Relaxed structures from a DFT study of interstitial Si in InAl3P4 (P-43m)

They can include metastable forms and reference structures, such as a clean host or a free molecule. Learned potentials proposed many of the starting structures, and made any amorphous part.

A periodic cell (Al18In6P24Si, charge -2), relaxed in HSE06:
49
Lattice="-5.5794 -5.5794 5.5794 -5.5794 5.5794 5.5794 -5.5794 0 -11.1589" pbc="T T T"
P -9.616 4.029 -7.077
P -7.046 1.376 -6.996
Al -8.717 -3.245 -6.682
In -10.584 -5.082 -5.898
In -11.037 -0.089 -5.6
Al -8.326 2.733 -5.573
In -5.684 -0.129 -5.498
Si -7.89 -3.279 -4.49
P -12.321 4.317 -4.351
P -9.603 1.393 -4.148
P -4.175 1.376 -4.114
P -6.992 -1.373 -3.69
P -9.739 -4.212 -3.589
Al -11.071 2.841 -2.994
Al -2.807 -0.051 -2.767
Al -5.588 2.746 -2.768
Al -11.178 -2.726 -2.555
Al -8.488 0.03 -2.536
P -12.394 1.267 -1.954
P -7.034 1.477 -1.351
P -7.06 -4.172 -1.298
P -4.038 -1.494 -1.338
P -9.773 3.947 -1.298
P -9.911 -1.289 -1.174
Al -8.495 -2.775 0.008
In -5.56 -0.036 0.029
Al -8.36 2.734 0.145
In -11.597 0.421 0.309
P -7.083 -1.487 1.41
P -4.082 1.485 1.382
P -6.995 4.088 1.532
P -12.67 -1.51 1.553
P -9.682 1.448 1.599
Al -2.638 0.031 2.572
Al -5.591 -2.828 2.69
Al -8.333 -0.04 2.824
Al -5.53 2.711 2.828
Al -11.117 2.74 2.996
Al -13.963 -0.159 3.063
P -4.164 -1.289 3.755
P -7.038 -4.162 4.037
P -9.708 -1.472 4.12
P -6.982 1.394 4.174
Al -8.331 -2.851 5.473
In -11.12 -0.034 5.646
Al -8.188 2.829 5.657
P -6.921 -1.635 6.918
P -9.598 1.427 7
Al -8.292 -0.187 8.193

A periodic cell (Al18In6P24Si, charge +4), relaxed in DD-RSH-CAM:
49
Lattice="-5.5794 -5.5794 5.5794 -5.5794 5.5794 5.5794 -5.5794 0 -11.1589" pbc="T T T"
Al -8.282 -0.121 -8.42
P -6.874 1.51 -7.072
P -9.635 -1.473 -7.045
In -11.013 0.103 -5.693
Al -8.294 -2.745 -5.567
In -11.215 -5.478 -5.484
In -5.414 -0.108 -5.461
Al -8.294 2.846 -5.431
P -12.533 4.053 -4.15
P -9.647 -4.083 -4.082
P -12.445 -1.491 -4.081
P -6.995 -1.459 -4.097
P -9.647 1.446 -4.102
Al -13.946 -2.784 -2.788
Si -10.979 -2.783 -2.786
Al -8.309 -0.005 -2.796
Al -2.76 -0.002 -2.817
Al -11.091 2.787 -2.759
Al -13.874 0.139 -2.743
P -9.68 -1.487 -1.477
P -4.045 -1.464 -1.477
P -7.016 1.469 -1.457
P -9.641 4.12 -1.47
P -6.958 -4.108 -1.445
P -15.256 -1.429 -1.422
P -12.538 1.48 -1.401
In -5.639 -0.115 -0.121
Al -8.305 -2.828 -0.002
In -11.104 -0.006 0.021
Al -8.338 2.776 0.008
P -4.088 1.437 1.439
P -7.017 4.14 1.428
P -9.658 -4.084 1.47
P -7 -1.47 1.46
P -12.548 -1.406 1.513
P -9.646 1.443 1.451
Al -5.502 -2.787 2.737
Al -11.113 -2.793 2.82
Al -8.344 -0.023 2.763
Al -11.09 2.77 2.785
Al -5.694 2.793 2.786
Al -13.877 0.023 2.863
P -6.947 -4.142 4.048
P -9.644 -1.456 4.133
P -7.047 1.426 4.127
Al -8.292 -2.834 5.442
In -11.111 -0.013 5.573
Al -8.348 2.779 5.566
P -9.643 1.434 7.014

A periodic cell (Al18In6P24Si, charge +3, net moment 1 μB), relaxed in DD-RSH-CAM:
49
Lattice="-5.5794 -5.5794 5.5794 -5.5794 5.5794 5.5794 -5.5794 0 -11.1589" pbc="T T T"
P -7.076 1.539 -7.085
Al -8.423 2.903 -5.729
Al -8.395 -2.71 -5.615
In -5.664 0.18 -5.545
P -7.041 -1.408 -4.178
P -9.759 1.515 -4.175
P -9.712 -4.048 -4.124
Al -11.197 -2.706 -2.802
Al -5.601 -2.707 -2.826
Al -8.398 -0.053 -2.814
Al -2.792 0.092 -2.773
Al -8.392 2.814 -2.821
Al -11.32 2.892 -2.842
P -7.085 -4.048 -1.504
P -9.752 -1.411 -1.453
P -4.147 -1.39 -1.51
P -12.685 1.534 -1.495
P -7.033 1.516 -1.457
P -9.701 4.292 -1.52
In -11.124 0.186 -0.094
Al -8.4 -2.71 -0.012
In -5.508 -0.021 0.067
Al -8.373 2.899 0.095
P -9.694 -4.048 1.444
P -7.079 -1.39 1.436
P -1.523 -1.344 1.405
P -4.153 1.561 1.437
P -12.668 -1.281 1.464
P -9.719 1.543 1.457
P -7.045 4.241 1.46
Al -11.051 -2.682 2.793
Al -5.608 -2.722 2.762
Al -8.369 0.085 2.773
Al -2.848 0.084 2.756
Si -13.978 0.222 2.765
Al -5.611 2.872 2.764
P -7.046 -4.027 4.119
P -4.137 -1.395 4.092
P -9.689 -1.344 4.128
P -7.066 1.561 4.095
In -5.703 -0.021 5.457
Al -8.414 2.865 5.547
In -5.61 -5.504 5.555
Al -8.381 -2.716 5.565
In -11.184 0.076 5.551
P -7.066 -1.387 7.037
P -9.747 1.55 6.989
Al -8.422 0.091 8.301
P -9.752 -1.339 9.644

A periodic cell (Al18In6P24Si, charge +2), relaxed in DD-RSH-CAM:
49
Lattice="-5.5794 -5.5794 5.5794 -5.5794 5.5794 5.5794 -5.5794 0 -11.1589" pbc="T T T"
P -7.086 1.433 -7.031
Al -8.377 -2.778 -5.714
In -5.51 0.072 -5.646
Al -8.392 2.79 -5.593
P -9.712 -4.138 -4.13
P -7.026 -1.435 -4.134
P -9.731 1.484 -4.148
Al -11.302 -2.787 -2.797
Si -8.365 -2.794 -2.794
Al -2.772 -0.005 -2.768
Al -8.37 0.147 -2.791
Al -11.176 2.792 -2.806
P -9.709 -1.442 -1.454
P -12.616 1.442 -1.495
P -7.03 -4.137 -1.449
P -4.093 -1.437 -1.422
P -7.011 1.484 -1.432
P -9.718 4.065 -1.438
In -5.573 0.001 0.008
Al -8.35 2.787 0.017
Al -8.367 -2.778 0.133
In -11.222 0.065 0.056
P -12.6 -1.506 1.436
P -4.13 1.464 1.449
P -9.704 -4.133 1.498
P -1.472 -1.458 1.471
P -7.013 -1.436 1.486
P -9.662 1.429 1.452
P -7.052 4.12 1.474
Al -11.147 -2.784 2.806
Al -5.584 -2.806 2.79
Al -13.953 -0.143 2.791
Al -8.345 -0.001 2.818
Al -2.817 0.001 2.76
Al -11.021 2.796 2.797
Al -5.583 2.78 2.789
P -7.035 -4.12 4.125
P -9.688 -1.461 4.109
P -4.149 -1.437 4.089
P -7.035 1.465 4.13
In -5.644 5.5 5.513
Al -8.38 -2.803 5.574
In -11.095 -0.079 5.644
In -5.587 0.001 5.566
Al -8.362 2.776 5.589
P -7.066 -1.434 7.001
P -9.709 1.459 7.038
Al -8.392 -0.007 8.349
P -9.691 -1.464 9.684

A periodic cell (Al18In6P24Si, charge +1, net moment 1 μB), relaxed in DD-RSH-CAM:
49
Lattice="-5.5794 -5.5794 5.5794 -5.5794 5.5794 5.5794 -5.5794 0 -11.1589" pbc="T T T"
P -7.007 1.446 -7.181
Al -8.325 -2.575 -5.709
In -5.474 0.085 -5.723
Al -8.393 2.67 -5.721
In -11.113 -5.553 -5.548
P -9.79 -3.728 -4.281
P -6.997 -1.312 -4.209
P -9.728 1.448 -4.179
Al -5.492 -2.562 -2.878
Al -11.329 2.592 -2.851
Al -11.269 -2.59 -2.826
Al -8.39 0.03 -2.823
Al -2.692 0.045 -2.8
Al -5.503 2.659 -2.829
Al -8.485 4.42 -2.725
Si -8.744 -4.45 -2.459
P -9.758 -1.359 -1.455
P -4.051 -1.346 -1.474
P -12.8 1.396 -1.467
P -7.038 1.445 -1.477
P -6.924 -3.718 -1.419
P -9.993 3.618 -1.225
In -5.567 0.019 -0.006
In -11.242 0.092 0.012
Al -8.393 -2.598 0.056
Al -8.363 2.604 0.117
P -12.5 -1.729 1.281
P -9.592 -4.144 1.396
P -4.133 1.511 1.417
P -7.057 4.131 1.392
P -7.045 -1.346 1.507
P -9.766 1.406 1.565
Al -2.798 0.035 2.679
Al -5.606 2.814 2.75
Al -5.595 -2.745 2.751
Al -8.4 0.01 2.867
P -4.141 -1.361 4.01
P -6.982 -4.078 4.142
P -9.761 -1.475 4.091
P -7.062 1.509 4.096
P -4.158 4.118 4.108
Al -8.394 -2.758 5.548
In -11.243 0.03 5.471
In -5.614 0.02 5.507
Al -8.374 2.829 5.544
P -9.791 1.502 6.939
P -7.141 -1.341 6.973
P -7.02 4.124 7.015
Al -8.529 0.021 8.301

A periodic cell (Al18In6P24Si), relaxed in DD-RSH-CAM:
49
Lattice="-5.5794 -5.5794 5.5794 -5.5794 5.5794 5.5794 -5.5794 0 -11.1589" pbc="T T T"
Al -8.36 -0.045 -8.344
P -6.988 1.361 -6.995
P -9.645 4.069 -6.948
Al -8.376 -2.849 -5.648
In -5.478 -0.149 -5.583
Al -8.263 2.754 -5.553
In -11.132 -0.095 -5.545
P -9.715 -4.131 -4.181
P -7.024 -1.579 -4.193
P -12.601 -1.507 -4.067
P -9.657 1.402 -4.149
Al -11.308 2.707 -3.022
Al -8.354 -0.148 -2.897
Al -11.156 -2.871 -2.768
Al -5.679 -2.863 -2.707
Al -2.833 0.033 -2.603
P -9.903 4.133 -1.869
P -6.959 1.281 -1.625
P -9.676 -1.533 -1.488
P -12.638 1.419 -1.541
P -7.14 -4.236 -1.402
P -4.223 -1.482 -1.384
Al -8.679 2.521 -0.763
In -11.032 0.098 -0.125
Al -8.396 -2.847 0.027
In -5.632 -0.03 0.11
P -8.81 3.51 1.236
P -1.585 -1.487 1.352
P -12.484 -1.405 1.396
P -9.684 -4.192 1.467
P -7.04 -1.566 1.501
P -4.144 1.412 1.534
Si -9.609 1.426 1.635
P -6.862 4.198 1.868
Al -11.122 -2.817 2.732
Al -13.938 -0.012 2.656
Al -5.583 -2.876 2.813
Al -8.314 -0.162 2.905
Al -5.504 2.661 3.002
P -4.13 -1.509 4.096
P -7.053 -4.086 4.233
P -9.737 -1.567 4.197
P -7.054 1.362 4.224
In -11.229 -0.097 5.6
Al -8.486 2.714 5.572
In -5.598 5.528 5.583
Al -8.39 -2.816 5.688
P -9.75 1.347 7.055
Al -8.388 -0.077 8.378

A periodic cell (Al18In6P24Si, charge -1, net moment 1 μB), relaxed in DD-RSH-CAM:
49
Lattice="-5.5794 -5.5794 5.5794 -5.5794 5.5794 5.5794 -5.5794 0 -11.1589" pbc="T T T"
P -7.067 1.459 -7.188
In -5.199 0.244 -5.997
Al -8.296 -2.576 -5.66
Al -8.418 2.671 -5.701
In -11.094 -5.534 -5.495
P -6.89 -1.205 -4.346
P -9.749 -3.758 -4.232
P -9.735 1.407 -4.183
Al -5.541 -2.518 -2.923
Al -8.343 -0.027 -2.872
Al -11.311 2.586 -2.855
Al -11.258 -2.624 -2.826
Al -2.688 0.037 -2.774
Al -5.524 2.681 -2.832
Al -8.085 4.464 -2.458
Si -8.845 -4.502 -2.307
P -4.062 -1.364 -1.475
P -9.763 -1.343 -1.467
P -12.818 1.403 -1.482
P -7.053 1.432 -1.491
P -6.969 -3.602 -1.425
P -9.934 3.593 -1.312
In -5.598 -0.003 -0.023
In -11.255 0.088 0.001
Al -8.419 -2.579 0.079
Al -8.392 2.612 0.097
P -12.489 -1.757 1.234
P -4.158 1.489 1.417
P -7.071 4.111 1.419
P -9.583 -4.136 1.457
P -7.058 -1.328 1.541
P -9.793 1.413 1.575
Al -5.604 -2.769 2.742
Al -2.814 0.016 2.688
Al -5.618 2.811 2.765
Al -8.425 0.025 2.885
P -4.144 -1.404 4.018
P -9.756 -1.478 4.113
P -7.077 1.51 4.122
P -4.182 4.128 4.119
P -6.98 -4.085 4.171
In -11.423 -0.007 5.325
In -5.62 -0.008 5.503
Al -8.4 -2.759 5.571
Al -8.423 2.805 5.569
P -9.88 1.44 6.888
P -7.15 -1.34 6.992
P -7.039 4.108 7.011
Al -8.57 0.037 8.287

A periodic cell (Al18In6P24Si, charge -2), relaxed in DD-RSH-CAM:
49
Lattice="-5.5794 -5.5794 5.5794 -5.5794 5.5794 5.5794 -5.5794 0 -11.1589" pbc="T T T"
P -9.617 4.028 -7.077
P -7.048 1.378 -6.998
Al -8.714 -3.242 -6.688
In -10.59 -5.089 -5.889
In -11.034 -0.089 -5.598
Al -8.325 2.734 -5.574
In -5.687 -0.133 -5.499
Si -7.894 -3.276 -4.49
P -12.319 4.32 -4.354
P -9.598 1.396 -4.146
P -4.174 1.375 -4.114
P -6.995 -1.375 -3.683
P -9.739 -4.211 -3.585
Al -11.069 2.842 -2.997
Al -2.807 -0.051 -2.767
Al -5.587 2.744 -2.769
Al -11.18 -2.725 -2.554
Al -8.489 0.032 -2.532
P -12.393 1.268 -1.959
P -7.035 1.48 -1.351
P -7.065 -4.169 -1.301
P -4.034 -1.497 -1.339
P -9.771 3.943 -1.301
P -9.914 -1.286 -1.171
Al -8.497 -2.774 0.008
In -5.56 -0.037 0.029
Al -8.359 2.735 0.146
In -11.594 0.42 0.306
P -7.086 -1.49 1.412
P -4.081 1.488 1.383
P -6.996 4.087 1.533
P -12.669 -1.511 1.553
P -9.68 1.448 1.6
Al -2.637 0.034 2.568
Al -5.59 -2.829 2.691
Al -8.333 -0.04 2.824
Al -5.532 2.71 2.829
Al -11.115 2.739 2.997
Al -13.963 -0.162 3.063
P -4.161 -1.287 3.748
P -7.038 -4.163 4.038
P -9.706 -1.474 4.118
P -6.983 1.394 4.175
Al -8.331 -2.851 5.473
In -11.12 -0.031 5.645
Al -8.186 2.83 5.657
P -6.923 -1.637 6.92
P -9.594 1.431 7.002
Al -8.293 -0.189 8.193

A periodic cell (Al18In6P24Si), relaxed in HSE06:
49
Lattice="-5.5794 -5.5794 5.5794 -5.5794 5.5794 5.5794 -5.5794 0 -11.1589" pbc="T T T"
Al -8.339 0.026 -8.39
P -6.999 1.443 -7.043
Al -8.36 -2.614 -5.609
In -11.16 -0.011 -5.56
In -5.522 0.069 -5.551
Al -8.357 2.676 -5.553
P -9.919 -3.731 -4.209
P -6.991 -1.361 -4.104
P -9.717 1.417 -4.073
P -12.576 4.109 -4.07
Al -5.496 -2.675 -2.737
Al -11.258 -2.585 -2.659
Al -8.356 0.007 -2.722
Al -2.649 -0.022 -2.714
Al -5.419 2.578 -2.684
Al -11.2 2.698 -2.738
Si -7.128 -3.919 -1.45
P -15.237 -1.449 -1.361
P -4.033 -1.385 -1.388
P -7.013 1.423 -1.358
P -12.711 1.453 -1.41
P -9.76 -1.335 -1.339
P -9.779 3.913 -1.264
Al -8.458 -2.683 0.128
In -16.691 0.001 0.086
In -5.546 -0.023 0.081
In -11.286 0.072 0.146
Al -8.348 2.669 0.165
P -12.371 -1.839 1.43
P -9.576 -4.221 1.524
P -7.041 -1.415 1.538
P -4.102 1.48 1.494
P -6.978 4.066 1.522
P -9.722 1.418 1.584
P -13.563 1.214 2.087
Al -5.575 -2.776 2.803
Al -8.362 -0.003 2.89
Al -5.535 2.779 2.881
Al -13.659 -0.797 3.044
P -4.127 -1.374 4.065
P -6.959 -4.107 4.203
P -9.668 -1.511 4.173
P -7.031 1.469 4.19
In -11.283 -0.078 5.46
Al -8.339 -2.79 5.638
Al -8.37 2.79 5.633
P -9.82 1.433 6.969
P -7.098 -1.367 7.072
Al -8.47 0.052 8.371

A periodic cell (Al18In6P24Si), relaxed in DD-RSH-CAM:
49
Lattice="-5.5794 -5.5794 5.5794 -5.5794 5.5794 5.5794 -5.5794 0 -11.1589" pbc="T T T"
Al -8.338 0.027 -8.392
P -7.001 1.445 -7.046
Al -8.361 -2.61 -5.613
In -11.16 -0.012 -5.56
In -5.523 0.068 -5.551
Al -8.356 2.675 -5.553
P -9.917 -3.722 -4.21
P -6.994 -1.365 -4.101
P -9.714 1.419 -4.071
P -12.578 4.107 -4.068
Al -5.494 -2.675 -2.736
Al -11.258 -2.583 -2.657
Al -8.356 0.007 -2.721
Al -2.646 -0.023 -2.713
Al -5.418 2.576 -2.683
Al -11.2 2.697 -2.74
Si -7.136 -3.917 -1.456
P -15.233 -1.452 -1.363
P -4.029 -1.387 -1.39
P -7.015 1.426 -1.36
P -12.715 1.457 -1.414
P -9.761 -1.333 -1.336
P -9.78 3.907 -1.264
Al -8.462 -2.682 0.13
In -16.687 0.001 0.088
In -5.547 -0.023 0.081
In -11.293 0.077 0.151
Al -8.348 2.668 0.166
P -12.372 -1.844 1.433
P -9.572 -4.22 1.527
P -7.044 -1.419 1.541
P -4.1 1.483 1.495
P -6.979 4.064 1.524
P -9.719 1.42 1.588
P -13.565 1.21 2.082
Al -5.575 -2.776 2.802
Al -8.361 -0.004 2.891
Al -5.534 2.779 2.881
Al -13.66 -0.799 3.046
P -4.125 -1.374 4.06
P -6.959 -4.105 4.202
P -9.664 -1.514 4.171
P -7.032 1.471 4.188
In -11.283 -0.078 5.458
Al -8.338 -2.791 5.638
Al -8.368 2.79 5.633
P -9.819 1.436 6.969
P -7.1 -1.369 7.075
Al -8.471 0.053 8.37

A periodic cell (Al18In6P24Si, charge +3, atomic moments summing to 0.4 μB), relaxed in r2SCAN:
49
Lattice="-5.5794 -5.5794 5.5794 -5.5794 5.5794 5.5794 -5.5794 0 -11.1589" pbc="T T T"
Al -8.287 -0.097 -8.356
P -9.633 -1.472 -7.011
P -6.887 1.518 -7.046
In -10.989 0.085 -5.615
In -11.179 -5.458 -5.464
Al -8.274 -2.734 -5.546
In -5.412 -0.049 -5.497
Al -8.277 2.846 -5.425
P -9.615 -4.072 -4.058
P -12.463 -1.457 -4.057
P -6.956 -1.424 -4.098
P -9.618 1.479 -4.071
P -12.521 4.1 -4.116
Al -13.938 -2.762 -2.759
Si -10.946 -2.75 -2.751
Al -8.267 0.026 -2.78
Al -2.738 0.019 -2.786
Al -13.861 0.164 -2.739
Al -11.068 2.82 -2.746
P -6.946 -4.086 -1.424
P -15.235 -1.397 -1.4
P -9.615 -1.446 -1.447
P -4.035 -1.439 -1.446
P -12.512 1.508 -1.39
P -6.969 1.482 -1.431
P -9.607 4.135 -1.443
In -5.602 -0.074 -0.065
Al -8.286 -2.803 0.033
In -11.084 0.007 0.022
Al -8.3 2.799 0.027
P -9.64 -4.086 1.49
P -12.523 -1.393 1.515
P -6.979 -1.439 1.486
P -9.629 1.462 1.453
P -4.076 1.459 1.463
P -6.985 4.169 1.454
Al -11.091 -2.77 2.825
Al -5.505 -2.768 2.784
Al -8.319 0.017 2.789
Al -11.073 2.796 2.799
Al -5.663 2.811 2.819
Al -13.849 0.032 2.873
P -6.951 -4.112 4.104
P -9.64 -1.417 4.135
P -7 1.437 4.169
Al -8.29 -2.771 5.481
In -11.09 0.022 5.595
Al -8.313 2.806 5.59
P -9.632 1.488 7.04

A periodic cell (Al18In6P24Si, charge +3, atomic moments summing to 0.4 μB), relaxed in r2SCAN:
49
Lattice="-5.5794 -5.5794 5.5794 -5.5794 5.5794 5.5794 -5.5794 0 -11.1589" pbc="T T T"
P -6.995 1.374 -7.098
Al -8.336 2.722 -5.73
Al -8.399 -2.85 -5.608
In -5.644 0.026 -5.513
P -9.711 -4.179 -4.172
P -7.047 -1.539 -4.11
P -9.653 1.32 -4.114
Al -11.152 -2.855 -2.86
Si -8.352 -0.198 -2.805
Al -2.741 -0.075 -2.8
Al -11.276 2.719 -2.803
Al -8.345 2.779 -2.814
P -9.651 -1.551 -1.51
P -4.079 -1.527 -1.489
P -7.042 1.319 -1.507
P -9.711 4.08 -1.452
P -12.638 1.377 -1.449
In -11.046 0.026 -0.11
Al -8.295 -2.852 -0.009
In -5.491 -0.173 0.047
Al -8.358 2.721 0.109
P -9.636 -4.204 1.412
P -12.56 -1.496 1.409
P -4.117 1.388 1.431
P -6.99 4.058 1.446
P -7.028 -1.523 1.463
P -9.702 1.378 1.479
Al -2.779 -0.075 2.736
Al -10.999 -2.86 2.764
Al -5.561 -2.876 2.773
Al -8.339 -0.074 2.801
Al -13.926 0.086 2.77
Al -11.128 2.729 2.818
Al -5.563 2.704 2.772
P -7.015 -4.193 4.106
P -9.661 -1.52 4.138
P -4.086 -1.524 4.074
P -12.562 1.401 4.133
P -7.007 1.389 4.116
P -4.127 4.056 4.091
In -5.623 -0.173 5.49
In -5.577 5.505 5.545
Al -8.34 -2.881 5.568
In -11.121 -0.078 5.575
Al -8.359 2.7 5.561
P -7.038 -1.521 7.03
P -9.688 1.385 7.016
P -7.031 4.061 6.983
Al -8.377 -0.072 8.342

A periodic cell (Al18In6P24Si, charge +1, atomic moments summing to 0.4 μB), relaxed in r2SCAN with forces of up to 0.11 eV/Å left:
49
Lattice="-5.5794 -5.5794 5.5794 -5.5794 5.5794 5.5794 -5.5794 0 -11.1589" pbc="T T T"
Al -8.356 0.046 -8.345
P -6.971 1.46 -7.001
Al -8.355 -2.792 -5.679
In -11.141 -0.017 -5.553
Al -8.268 2.825 -5.551
In -11.152 -5.536 -5.55
In -5.499 -0.017 -5.546
P -9.693 -4.02 -4.177
P -6.979 -1.559 -4.229
P -9.664 1.479 -4.162
P -12.594 -1.413 -4.059
Al -8.361 -0.119 -2.997
Al -11.222 2.814 -2.947
Al -11.13 -2.757 -2.761
Al -13.938 0.028 -2.763
Al -5.651 -2.714 -2.637
Al -2.853 0.141 -2.566
P -6.789 1.222 -1.921
P -9.808 4.288 -1.77
P -9.642 -1.409 -1.469
P -12.555 1.487 -1.507
P -7.064 -4.137 -1.408
P -15.193 -1.392 -1.337
P -4.203 -1.375 -1.337
Al -8.276 2.734 -1.138
Al -8.328 -2.74 0.001
In -11.049 0.111 -0.038
In -5.675 0.137 0.105
Si -7.976 2.49 1.129
P -9.584 -4.124 1.41
P -12.503 -1.367 1.428
P -1.526 -1.406 1.405
P -7.081 -1.403 1.514
P -4.151 1.519 1.551
P -9.79 1.399 1.806
P -6.947 4.295 1.896
Al -11.006 -2.745 2.649
Al -13.904 0.128 2.652
Al -5.596 -2.754 2.804
Al -8.372 -0.064 2.995
Al -5.491 2.812 3.016
P -4.117 -1.419 4.098
P -7.028 -4.012 4.232
P -9.752 -1.52 4.247
P -7.044 1.467 4.229
In -11.221 -0.034 5.645
Al -8.445 2.802 5.609
Al -8.365 -2.757 5.707
P -9.747 1.444 7.071

A periodic cell (Al18In6P24Si, charge -1, atomic moments summing to 0.3 μB), relaxed in r2SCAN:
49
Lattice="-5.5794 -5.5794 5.5794 -5.5794 5.5794 5.5794 -5.5794 0 -11.1589" pbc="T T T"
Al -8.276 0.058 -8.306
P -6.854 1.347 -6.912
Al -8.345 -2.755 -5.681
In -11.124 -5.56 -5.552
Al -8.176 2.793 -5.583
In -11.097 -0.029 -5.529
In -5.182 -0.335 -5.417
P -9.681 -4.001 -4.215
P -7.015 -1.544 -4.182
P -9.605 1.476 -4.173
P -12.563 -1.443 -4.043
Al -11.222 2.793 -2.995
Al -8.296 -0.054 -2.898
Al -13.923 0.011 -2.762
Al -11.123 -2.824 -2.711
Al -5.671 -2.768 -2.641
Al -2.79 0.1 -2.625
P -9.822 4.336 -2.02
P -6.831 1.339 -1.708
P -9.615 -1.44 -1.479
P -12.566 1.497 -1.512
P -7.099 -4.156 -1.378
P -15.177 -1.437 -1.359
P -4.191 -1.391 -1.375
Al -8.733 2.494 -1.107
In -10.891 0.232 -0.088
Al -8.354 -2.755 0.032
In -5.589 0.088 0.109
Si -8.884 3.326 1.059
P -12.435 -1.318 1.349
P -1.543 -1.417 1.373
P -9.61 -4.086 1.478
P -7.041 -1.411 1.503
P -4.096 1.496 1.565
P -6.952 4.19 1.824
P -9.738 1.392 1.883
Al -13.853 0.137 2.575
Al -11.071 -2.721 2.697
Al -5.574 -2.771 2.804
Al -8.322 -0.074 2.997
Al -5.491 2.78 2.987
P -4.106 -1.41 4.077
P -7.005 -4.027 4.233
P -9.721 -1.506 4.243
P -7.011 1.449 4.251
In -11.248 -0.072 5.643
Al -8.458 2.803 5.59
Al -8.345 -2.758 5.701
P -9.743 1.416 7.057

A periodic cell (Al18In6P24Si, charge -1, atomic moments summing to 0.3 μB), relaxed in r2SCAN:
49
Lattice="-5.5794 -5.5794 5.5794 -5.5794 5.5794 5.5794 -5.5794 0 -11.1589" pbc="T T T"
P -6.846 -1.279 -9.832
P -7.047 1.445 -6.991
Al -8.668 -3.148 -6.694
In -10.866 -5.296 -5.677
In -11.067 -0.019 -5.575
Al -8.324 2.801 -5.567
In -5.68 -0.067 -5.497
Si -7.864 -3.265 -4.518
P -9.6 1.451 -4.154
P -9.752 -4.159 -3.666
P -7.009 -1.338 -3.726
Al -11.04 2.872 -2.956
Al -2.771 0.019 -2.769
Al -5.589 2.795 -2.777
Al -5.527 -2.764 -2.594
Al -11.195 -2.677 -2.59
Al -8.47 0.085 -2.557
P -12.405 1.302 -1.978
P -15.188 -1.437 -1.476
P -4.037 -1.405 -1.354
P -7.031 1.534 -1.358
P -7.064 -4.106 -1.33
P -9.761 4.027 -1.308
P -9.89 -1.267 -1.224
Al -8.49 -2.732 0.003
In -5.568 0.032 0.03
Al -8.36 2.793 0.13
In -11.539 0.427 0.264
P -7.098 -1.418 1.4
P -4.097 1.558 1.392
P -9.74 -4.151 1.475
P -12.663 -1.452 1.541
P -6.995 4.148 1.517
P -9.679 1.513 1.592
Al -2.697 0.117 2.627
Al -5.607 -2.744 2.652
Al -8.342 0.02 2.822
Al -5.531 2.807 2.833
Al -13.96 -0.092 3.026
P -4.202 -1.246 3.783
P -6.984 -4.083 4.051
P -9.709 -1.425 4.113
P -6.971 1.454 4.158
Al -8.337 -2.789 5.478
In -11.14 0.013 5.613
Al -8.23 2.86 5.608
P -6.952 -1.568 6.924
P -9.635 1.495 6.978
Al -8.326 -0.106 8.165
